Formula	Space group	Case	Theory	Remark	Result	observed
Fr$_{2}$ZnCdI$_{6}$	P-3m1	-	AM05	-	mean electronic relative permittivity 4.082; long-wavelength refractive index (mean over directions) 2.020; birefringence (extraordinary less ordinary index) 0.075	-
K$_{2}$InBiBr$_{6}$	R3	-	GGA-PBEsol	-	mean electronic relative permittivity 4.882; long-wavelength refractive index (mean over directions) 2.209	-
Tl2H2I3Br	Fmm2	-	GGA-PBEsol	-	mean electronic relative permittivity 5.687; long-wavelength refractive index (mean over directions) 2.385	-
Zn$_{2}$HfO$_{4}$	Cmmm	-	LDA	-	mean electronic relative permittivity 4.593; long-wavelength refractive index (mean over directions) 2.143	-
K$_{4}$IBrCl$_{2}$F$_{4}$	Amm2	-	GGA-PBEsol	-	mean electronic relative permittivity 2.732; long-wavelength refractive index (mean over directions) 1.653	-
Pb$_{2}$Cd$_{2}$S$_{3}$Te	Cm	-	GGA-PBEsol	doubtful	mean electronic relative permittivity 14.82; long-wavelength refractive index (mean over directions) 3.850	-
zinc-blende ZnS	-	-	BLYP+D3(BJ)	-	mean electronic relative permittivity 5.878; long-wavelength refractive index (mean over directions) 2.425; birefringence (extraordinary less ordinary index) 0.000	electronic permittivity = 5.2 (sphalerite), refractive index = 2.37 (sphalerite, at 589 nm); ZnS (wurtzite, P63mc): size of the birefringence = 0.02
Na$_{2}$CdGeS$_{4}$	I-42m	-	GGA-PBEsol	-	mean electronic relative permittivity 5.655; long-wavelength refractive index (mean over directions) 2.378; birefringence (extraordinary less ordinary index) 0.312	-
YAgS$_{2}$	P3m1	-	r²SCAN	-	mean electronic relative permittivity 6.204; long-wavelength refractive index (mean over directions) 2.491	-
Ra$_{2}$ZrTiO$_{6}$	Fm-3m	-	PBEsol+U	-	mean electronic relative permittivity 5.540; long-wavelength refractive index (mean over directions) 2.354; birefringence (extraordinary less ordinary index) 0.000	-
AgInAt$_{4}$	I-4	+0.8% biaxial strain in the (001) plane	r²SCAN+D4	-	mean electronic relative permittivity 4.921; long-wavelength refractive index (mean over directions) 2.218	-
LuNbS4	C2/c	-	r²SCAN	doubtful	mean electronic relative permittivity 11.41; long-wavelength refractive index (mean over directions) 3.378	-